Computed values

Task: estimate the ωB97M-V//ωB97X-D3(BJ) result for H⁺ loss from the rearranged gas-phase RuHCl3⁺ ion to give RuCl3 (remark: not checked against measurements; a ground state's spin is unsure).
Answer: ΔE_diss(0 K) 6.47 eV

Task: estimate the ωB97M-V//ωB97X-D3(BJ) result for the gas-phase dissociation WF2(NH2)⁻ → WF2 + NH2⁻ (remark: not checked against measurements; a ground state's spin is unsure).
Answer: ΔE_diss(0 K) 3.76 eV

Q: What does ωB97M-V//ωB97X-D3(BJ) give for gas-phase As-atom loss from the As(OH)⁺ cation to form OH⁺ (remark: not checked against measurements)?
A: The ΔE_diss(0 K) is 7.89 eV.

Q: What does ωB97M-V//ωB97X-D3(BJ) give for gas-phase Ga⁻ loss from Ga(OAc)⁻ with OAc as the neutral fragment (remark: not checked against measurements; an atom's spin-orbit lowering may be too small; more diffuse functions might bind the anion more; the ion is at best metastable)?
A: The ΔE_diss(0 K) is 4.53 eV.

Q: What does ωB97M-V//ωB97X-D3(BJ) give for RuO2(OH)⁻(g) → RuO(OH)⁻(g) + O(g) (remark: not checked against measurements; a ground state's spin is unsure)?
A: The ΔE_diss(0 K) is 5.74 eV.

Task: estimate the ωB97M-V//ωB97X-D3(BJ) result for the splitting of SeBr(NH2)⁺ in vacuum into neutral SeBr and the NH2 cation (remark: not checked against measurements).
Answer: ΔE_diss(0 K) 5.03 eV

Q: What does ωB97M-V//ωB97X-D3(BJ) give for the gas-phase dissociation SnF4(OH2)⁻ (in loosely held pieces) → SnF3(OH2)⁻ (as loosely held pieces) + F (remark: not checked against measurements)?
A: The ΔE_diss(0 K) is 2.76 eV.

Task: estimate the ωB97M-V//ωB97X-D3(BJ) result for the dissociation of gas-phase SiClI⁺ into SiI⁺ and Cl (remark: not checked against measurements).
Answer: ΔE_diss(0 K) 2.36 eV

Q: What does ωB97M-V//ωB97X-D3(BJ) give for the gas-phase dissociation SiMeI3⁺ (rearranged) → SiMeI2⁺ + I (remark: not checked against measurements)?
A: The ΔE_diss(0 K) is 0.92 eV.

Q: What does ωB97M-V//ωB97X-D3(BJ) give for the gas-phase dissociation MoCp(NH2)⁻ → Mo(NH2)⁻ + Cp (remark: not checked against measurements)?
A: The ΔE_diss(0 K) is 3.63 eV.

Task: estimate the ωB97M-V//ωB97X-D3(BJ) result for AlCl⁺ formation via neutral loss of H2O from AlCl(OH2)⁺ in the gas phase (remark: not checked against measurements).
Answer: ΔE_diss(0 K) 1.89 eV

Task: estimate the ωB97M-V//ωB97X-D3(BJ) result for the unimolecular decomposition AlH(OSiH3)⁻ → H⁻ + Al(OSiH3) in vacuum (remark: not checked against measurements).
Answer: ΔE_diss(0 K) 1.92 eV

Task: estimate the ωB97M-V//ωB97X-D3(BJ) result for the gas-phase dissociation CH2FCH=CH2⁻ (in loosely held pieces) → C2H3⁻ + CH2F (parent molecule: 3-fluoropropene) (remark: not checked against measurements; the ion is at best metastable).
Answer: ΔE_diss(0 K) 3.41 eV

Task: estimate the ωB97M-V//ωB97X-D3(BJ) result for the dissociation of gas-phase SeBr(NH2)⁺ into Se(NH2)⁺ and Br (remark: not checked against measurements; spin-contaminated).
Answer: ΔE_diss(0 K) 1.95 eV

Task: estimate the ωB97M-V//ωB97X-D3(BJ) result for the gas-phase dissociation RuCp(allyl)(CO)⁻ (rearranged) → RuCp(allyl)⁻ + CO (remark: not checked against measurements; far from the other functionals; the ion is at best metastable).
Answer: ΔE_diss(0 K) 1.18 eV

Q: What does ωB97M-V//ωB97X-D3(BJ) give for the gas-phase dissociation SnH2F⁻ → SnH2 + F⁻ (remark: not checked against measurements)?
A: The ΔE_diss(0 K) is 2.88 eV.

Q: What does ωB97M-V//ωB97X-D3(BJ) give for the gas-phase dissociation Ru(MeCp)⁻ → Ru⁻ + MeCp (remark: not checked against measurements; a ground state's spin is unsure; an atom's spin-orbit lowering may be too small)?
A: The ΔE_diss(0 K) is 2.67 eV.

Q: What does ωB97M-V//ωB97X-D3(BJ) give for the gas-phase dissociation BMe2(NEt2)⁺ → BMe2 + NEt2⁺ (rearranged) (remark: not checked against measurements)?
A: The ΔE_diss(0 K) is 2.17 eV.

Q: What does ωB97M-V//ωB97X-D3(BJ) give for the gas-phase dissociation Pt(CO)2(PH3)⁺ → Pt(CO)2 + PH3⁺ (remark: not checked against measurements)?
A: The ΔE_diss(0 K) is 3.11 eV.

Q: What does ωB97M-V//ωB97X-D3(BJ) give for the gas-phase dissociation Si(OMe)3⁺ → Si(OMe)2⁺ + OCH3 (remark: not checked against measurements)?
A: The ΔE_diss(0 K) is 5.25 eV.

Q: What does ωB97M-V//ωB97X-D3(BJ) give for the gas-phase dissociation ScCl3(OMe2)⁺ → ScCl3 + Me2O⁺ (remark: not checked against measurements)?
A: The ΔE_diss(0 K) is 1.27 eV.

Q: What does ωB97M-V//ωB97X-D3(BJ) give for the splitting of GeCl(OH)3⁺ in vacuum into neutral GeCl(OH)2 and the OH cation (remark: not checked against measurements)?
A: The ΔE_diss(0 K) is 6.26 eV.

Q: What does ωB97M-V//ωB97X-D3(BJ) give for the unimolecular decomposition PH(SiH3)⁻ → H⁻ + P(SiH3) in vacuum (remark: not checked against measurements)?
A: The ΔE_diss(0 K) is 4.36 eV.

Task: estimate the ωB97M-V//ωB97X-D3(BJ) result for SbOCl⁻(g) → SbO⁻(g) + Cl(g) (remark: not checked against measurements).
Answer: ΔE_diss(0 K) 3.85 eV